Computed values

r²SCAN run on TiPtZn₂ (F4̄3m) finished: D_calc = 10.67 g/cm³, energy relative to competing phases = 10 meV atom⁻¹, cohesive energy E_c = 3.93 eV per atom, density of states at the Fermi level = 0.38 per eV per atom
r²SCAN run on TiAs (titanium arsenide) (P6₃/mmc) finished: D_calc = 5.90 g/cm³, energy relative to competing phases = -156 meV atom⁻¹, cohesive energy E_c = 4.84 eV per atom, density of states at the Fermi level = 0.47 per eV per atom
r²SCAN run on Co₈Rh₁₅TiS₃₂ (R3m) finished: D_calc = 5.42 g/cm³, energy relative to competing phases = 0 meV atom⁻¹, cohesive energy E_c = 4.56 eV per atom, density of states at the Fermi level = 0.21 per eV per atom
r²SCAN run on Ba₄Zn₃Al (Pmm2) finished: D_calc = 4.54 g/cm³, energy relative to competing phases = 11 meV atom⁻¹, cohesive energy E_c = 2.22 eV per atom, density of states at the Fermi level = 0.67 per eV per atom
r2SCAN+U run on NbWO5 (C2/c) finished: D_calc = 6.91 g/cm³, energy relative to competing phases = 32 meV atom⁻¹
r2SCAN+rVV10 run on Y2Te5 (Cmcm) finished: D_calc = 6.52 g/cm³, energy relative to competing phases = 16 meV atom⁻¹, cohesive energy E_c = 4.22 eV per atom, density of states at the Fermi level = 0.16 per eV per atom
r2SCAN+rVV10 run on kesterite-type Cu₂ZnSiTe₄ finished: D_calc = 5.80 g/cm³, energy relative to competing phases = 8 meV atom⁻¹, cohesive energy E_c = 3.31 eV per atom; vs experiment: Cu2ZnSiTe4 (stannite, I-42m): density = 5.77 g/cm³ (300 K, X-ray)
r2SCAN+rVV10 run on CuMg₂InS₄ (I4̄2m) finished: D_calc = 3.40 g/cm³, energy relative to competing phases = 42 meV atom⁻¹, cohesive energy E_c = 3.96 eV per atom
r2SCAN+rVV10 run on NaCo₂In₉ (P6/mmm) finished: D_calc = 7.18 g/cm³, energy relative to competing phases = 12 meV atom⁻¹, cohesive energy E_c = 2.97 eV per atom, density of states at the Fermi level = 0.20 per eV per atom
r2SCAN+U run on RhTi₇Si₈O₂₈ (C2) finished: D_calc = 3.80 g/cm³, energy relative to competing phases = 111 meV atom⁻¹
r²SCAN run on Hf36O (P3m1), no spin finished: D_calc = 13.15 g/cm³, cohesive energy E_c = 6.40 eV per atom, density of states at the Fermi level = 0.615 per eV per atom
r2SCAN+rVV10 run on Ba₂SiTe₂Se₂ (P2₁/m) finished: D_calc = 5.11 g/cm³, energy relative to competing phases = -17 meV atom⁻¹, cohesive energy E_c = 4.34 eV per atom